ordered Mg1.75Zn0.25Si (P-43m, no. 215) by SevenNet-0 (machine-learned potential) -> cell volume per atom 20.9 Å3/atom